## H-passivated Ge(100)-(2×1), each dimer atom bonded to one H, reaction Ge-H* + AlCl3 → Ge-Cl* + AlHCl2 (ligand's swap with surface hydrogen), 1.28 nm² slab cell
r2SCAN+rVV10 results
ZPE(TS) − ZPE(adsorbed state): -0.02 eV
ΔZPE of the transition state relative to the separated reactants: 0.00 eV
change in zero-point energy on adsorption, before reaction: 0.02 eV
ZPE correction to the reaction energy, separated reactants → separated products: -0.03 eV